First-principles data

PBEsol predicts that an orthorhombic ZnGeN2(100) slab (5.5 Å film) has an E_surf of 1.58 J/m².
r²SCAN gives a BaFe2PAs(100) slab [I4mm] (7.7 Å film) (remark: doubtful: it includes the strain energy of another functional's geometry) an E_surf of 1.50 J/m².
SevenNet-l3i5 (machine-learned potential) predicts that a TiW2(001) slab [Fmmm] (20.0 Å film) has an E_surf of 2.94 J/m².
r²SCAN gives the (11-20) surface of HfWN2 [P-6m2] (5.9 Å film) (remark: doubtful: it includes the strain energy of another functional's geometry) an E_surf of 2.68 J/m².
MACE-MPA-0 (machine-learned potential) gives a WPtPd(100) slab [Imm2] (5.5 Å film) an E_surf of 2.48 J/m².
rigid-ion Morse (force field) gives the (010) surface of Mg2SnO4 [Pbam] (9.8 Å film) an E_surf of 1.22 J/m².
PBE predicts that a δ-WN(11-20) slab [P-6m2] (10.0 Å film) (remark: doubtful: it includes the strain energy of another functional's geometry) has an E_surf of 1.74 J/m².
LAK gives an Ag3PS4(100) slab [Pmn2_1] (3.8 Å film) (remark: doubtful: it includes the strain energy of another functional's geometry) an E_surf of 0.43 J/m².
PET-MAD-S 1.6 (machine-learned potential) gives the (100) surface of ZrCuSiP [P4/nmm] (3.6 Å film) an E_surf of 1.55 J/m².
PBEsol predicts that a NbMo(100) slab [Cmmm] (6.5 Å film) (remark: doubtful: it includes the strain energy of another functional's geometry) has an E_surf of 3.46 J/m².
r²SCAN predicts that the (010) surface of CaZrSi2 [Amm2] (10.2 Å film) (remark: doubtful: it includes the strain energy of another functional's geometry) has an E_surf of 1.61 J/m².
WC predicts that the (110) surface of Ti2AuCu [P4mm] (6.8 Å film) (remark: doubtful: it includes the strain energy of another functional's geometry) has an E_surf of 2.06 J/m².
PBE predicts that an YAgSi(10-10) slab [P-62m] (6.0 Å film) (remark: doubtful: it includes the strain energy of another functional's geometry) has an E_surf of 1.55 J/m².
r²SCAN gives the (010) surface of Ta2AsP [Imm2] (3.4 Å film) (remark: doubtful: it includes the strain energy of another functional's geometry) an E_surf of 1.84 J/m².
revPBE+SOC predicts that the (11-20) surface plane of niccolite (NiAs) (7.3 Å film) (remark: doubtful: it includes the strain energy of another functional's geometry) has an E_surf of 0.75 J/m².
PBE predicts that an AuAl(010) slab [P2_1/m] (5.2 Å film) has an E_surf of 0.95 J/m².
PET-MAD-S 1.6 (machine-learned potential) gives a NbWMo2(010) slab [Cmm2] (9.1 Å film) an E_surf of 2.89 J/m².
PET-MAD-S 1.6 (machine-learned potential) predicts that a KPtS6I(11-20) slab [P312] (9.2 Å film) has an E_surf of 0.10 J/m².
PBEsol gives a Ru2IrNi2Al5(110) slab [P4mm] (6.3 Å film) an E_surf of 2.19 J/m².
PET-MAD-S 1.6 (machine-learned potential) gives a CoTe2(010) slab [Pnnm] (15.5 Å film) an E_surf of 0.37 J/m².
rev-vdW-DF2 gives an ordered Hf0.5Zr0.5Se2(11-20) slab [R-3m] (7.4 Å film) (remark: doubtful: it includes the strain energy of another functional's geometry) an E_surf of 0.48 J/m².
PBEsol predicts that a B2NP(11-20) slab [R3m] (4.3 Å film) has an E_surf of 1.12 J/m².
r²SCAN predicts that the (010) surface of WSiGe [Pmmn] (4.0 Å film) has an E_surf of 2.00 J/m².
PET-OMat-S (machine-learned potential) predicts that a PdNiSi2(001) slab [P2_1/m] (5.9 Å film) has an E_surf of 1.39 J/m².
PBEsol gives a BeZnO2(110) slab [I-42d] (7.5 Å film) an E_surf of 1.25 J/m².
MACE-MPA-0 (machine-learned potential) predicts that an ordered GaP0.5Sb0.5(11-20) slab [P3m1] (8.1 Å film) has an E_surf of 0.36 J/m².
PBE predicts that a K2PdC2(11-20) slab [P-3m1] (5.2 Å film) has an E_surf of 0.26 J/m².
PBE gives a Ga2AuBi3(11-20) slab [P6/mmm] (8.2 Å film) (remark: doubtful: it includes the strain energy of another functional's geometry) an E_surf of 0.24 J/m².
r²SCAN gives the (010) surface of γ-Y2Si2O7 [P21/c] (16.2 Å film) an E_surf of 1.19 J/m².
PBE gives an AuCuSb2(10-10) slab [P-3m1] (7.5 Å film) an E_surf of 0.29 J/m².
MACE-MPA-0 (machine-learned potential) predicts that the (11-20) surface of NiCuIn [P3m1] (6.3 Å film) has an E_surf of 1.03 J/m².
PET-MAD-S 1.6 (machine-learned potential) predicts that a Hf2Zr2AuCu(100) slab [C2/m] (5.6 Å film) has an E_surf of 2.55 J/m².